Task: estimate the HISS result for an O vacancy near the interface of amorphous Al2O3 on ZnO(11-20) (0.5 Å into the ZnO from interface 1, at a site bonded to 1 Al + 3 Zn) (remark: one site in one model; shallow levels aren't counted).
Answer: lowest-energy charge state with the Fermi level at the ZnO valence band edge 2 e and stable charge state at the CBM of ZnO 0.00 e